DFT results

* cubic perovskite CaMoO3: GGA-PBE ρ 4.954 g/cm^3, nearest-neighbor distance averaged over all atoms 2.139 Å, lattice parameter a 3.951 Å, avg. NN distance at the Ca site (12 neighbors) 2.794 Å [measured: CaMoO3 (perovskite type, Pnma): density 5.171 g/cm³ (X-ray cell volume)]
* CdFeOS [R3m], uniaxial [0001] strain of -1%: GGA-PBEsol (remark: doubtful: the average over energy may be far from the value at the Fermi level itself, and can even change the other way) average DOS within approximately ±0.2 eV of the Fermi level 0.698 states/eV per atom
* Sr3HfTi2O9 [P4/mmm], +2.4% uniaxial strain along [001]: r²SCAN lattice parameter a 3.975 Å, lattice constant c 12.18 Å, ρ 5.879 g/cm^3, nearest-neighbor distance averaged over all atoms 2.143 Å, shortest O nearest-neighbour distance 1.968 Å, maximum first-shell O–neighbour separation r_max 2.132 Å
* Bi2Sb (bismuth antimonide) [C2/m], uniaxial [001] strain of +1%: GGA-PBEsol lattice parameter a 8.005 Å, unit-cell edge length b 4.445 Å, lattice constant c 11.13 Å, ρ 9.058 g/cm^3, nearest-neighbor distance averaged over all atoms 3.003 Å, shortest Sb nearest-neighbour distance 2.953 Å [measured: unstrained Bi2Sb (R-3m): density 8.886 g/cm³ (287.15 K, specific gravity of Bi-Sb alloy)]
* w-boron nitride, (10-10)-plane biaxial strain: -1%: GGA-PBEsol E_strained − E_unstrained 4.105 meV/atom, mean in-plane stress (negative in compression) -10.87 GPa
* ZrSiC2 [P3m1], +2% uniaxial strain along [1-100]: GGA-PBE lattice parameter a 3.389 Å, lattice constant c 11.08 Å, ρ 4.374 g/cm^3, nearest-neighbor distance averaged over all atoms 1.991 Å, shortest Si nearest-neighbour distance 1.857 Å, maximum first-shell Si–neighbour separation r_max 2.050 Å
* Pb3Sn2Se2Te3 [I4mm], +1.5% uniaxial strain along [110]: PET-MAD-S 1.6 (machine-learned potential) E_strained − E_unstrained 2.114 meV/atom, uniaxial stress (tension positive) 1.394 GPa
* zinc-blende aluminum phosphide [F-43m], uniaxial [001] strain of +1.5%: PET-MAD-S 1.6+D3(BJ) (machine-learned potential) E_strained − E_unstrained 1.322 meV/atom, uniaxial stress (tension positive) 1.368 GPa